First-principles data

- Si dangling bond backed by two C and one O near the interface of SiO2 on the (001) face of 3C-SiC, 0.8 Å into the 3C-SiC from interface 1, total charge 0, reaction: Si• + HF → Si-F + H: r²SCAN (remark: one path at one site in one model; the released atom ends up bonded, not free; only H's modes are counted, with one too many at the saddle; not checked against measurements) ΔE_ZPE‡ (forward, H) -0.080 eV, zero-point energy contribution to the forward reaction barrier for deuterium -0.057 eV, ZPE(transition state) − ZPE(final state) for hydrogen -0.082 eV, zero-point correction to the reverse barrier with deuterium -0.058 eV, ZPE correction to ΔE_rxn with ordinary hydrogen (protium) 0.002 eV, difference in zero-point energy between products and reactants, with deuterium 0.001 eV